Computed values

tetragonal GeBr4 (I-42m, no. 121), pressure: 6 GPa / r2SCAN+D3(BJ) / calculated Eg (direct): 2.857 eV
trigonal Sc2SnGeO5 (P3m1, no. 156) / hybrid DFT (HSE06) / calculated Eg (direct): 0.477 eV
monoclinic Te2I (C2/m, no. 12), +6.75% [001]/[010] shear strain / vdW-DF-cx / calculated Eg (direct): 0.704 eV
trigonal ordered Si0.5Sn0.5 (P3m1, no. 156) / hybrid DFT (HSE06) / calculated Eg (direct): 0.824 eV / G_Hill: 42.80 GPa / Young's modulus (Voigt–Reuss–Hill average): 105.1 GPa / elastic constant C11: 127.2 GPa / elastic constant C12: 38.77 GPa / elastic constant C13: 27.24 GPa
orthorhombic CsPbI3 (Cmcm, no. 63), biaxially strained by -0.8% in the (001) plane / B3LYP / calculated Eg (direct): 3.584 eV / median of the optical transition energies: 5.994 eV
orthorhombic Rb2MgIBr3 (Immm, no. 71) / DFT (r2SCAN) / calculated Eg (direct): 4.340 eV
tetragonal ordered Ge0.5Si0.5O2 (P-42_1m, no. 113), +1.6% biaxial strain parallel to (001), zero out-of-plane strain / SCAN / calculated Eg (direct): 3.369 eV
In2ZrF6 (P-31m), at 3 GPa / DFT-LDA / calculated Eg (direct): 1.910 eV
trigonal PbCdSnTe3 (P3m1, no. 156), +3.6% biaxial strain parallel to (0001), zero out-of-plane strain / hybrid DFT (HSE06) / calculated Eg (direct): 1.132 eV
orthorhombic ordered Rb2Zr0.5Ti0.5As2 (I222, no. 23) / hybrid DFT (HSE06) / calculated Eg (direct): 1.041 eV / G_Hill: 8.50 GPa / Young's modulus (Voigt–Reuss–Hill average): 22.44 GPa / Voigt-Reuss-Hill Poisson ratio ν_VRH: 0.321 / isotropic aggregate VP: 2.982 km s⁻¹ / polycrystalline transverse sound velocity: 1.533 km s⁻¹
trigonal Pb3P2Se6 (P-3, no. 147) / hybrid DFT (HSE06) / calculated Eg (direct): 1.891 eV
rhombohedral ordered WSe1.5Te0.5 (R3m, no. 160) / hybrid DFT (HSE06) / calculated Eg (direct): 1.361 eV / harmonic average of the effective mass of holes over crystal directions: 0.869 m_e
monoclinic CuSnCl3 (Pm, no. 6) / DD-r2SCANH / calculated Eg (direct): 4.025 eV
tetragonal SrB2S4 (I4/m, no. 87) / DFT (PBEsol) / calculated Eg (direct): 2.643 eV
TlSe-type In0.5Ga0.5Te (I4/mcm, no. 140) / hybrid DFT (HSE06) / calculated Eg (direct): 0.227 eV
orthorhombic CdBe4S3Te2 (Imm2, no. 44), +3.38% [001]/[100] shear strain / HLE16 / calculated Eg (direct): 2.251 eV
triclinic C42F28 (P-1, no. 2) / r2SCAN+D3(BJ) / calculated Eg (direct): 1.461 eV
orthorhombic AgCNS / hybrid DFT (HSE06) / calculated Eg (direct): 3.592 eV
In5AlAs4Sb2 (Pmm2) / PBEsol0 (remark: doubtful: the run may have ended in a false, metastable or unconverged electronic or spin state) / calculated Eg (direct): 0.585 eV
cubic ordered PbHf0.5Ti0.5O3 (Fm-3m, no. 225) / r2SCAN+rVV10 / calculated Eg (direct): 2.945 eV
Hg4Zn3Te7 (R3m), R3m order with 43% unlike pairs / hybrid DFT (HSE06) / calculated Eg (direct): 0.597 eV
triclinic C11H12FIN4O3 (P1, no. 1) / HSE12s+SOC / calculated Eg (direct): 4.027 eV / harmonic average of the effective mass of holes over crystal directions: 2.409 m_e
cubic SiCl4 (I-43m, no. 217), pressure: 0.5 GPa / rev-vdW-DF2 / calculated Eg (direct): 5.607 eV
tetragonal Rb2CdSnTe4 (I-42m, no. 121) / hybrid DFT (HSE06) / calculated Eg (direct): 1.972 eV / harmonic average of the effective mass of holes over crystal directions: 0.737 m_e